LDA gives a bilayer of α-In2Se3 (fourfold side down) on α-In2Se3 (fourfold side up) midway between AcBbA BcCaB and AcBbA CaAbC stacking (2 GPa out-of-plane compression, bottom-to-top site notation, anions capitalized) (remark: not checked against measurements; a layer's own planes slip at some shifts, so it may keep its form only by symmetry) an energy (enthalpy) relative to AcBbA BcCaB stacking of 46.29 meV per unit cell and an interlayer spacing between the facing atomic planes of 2.770 Å.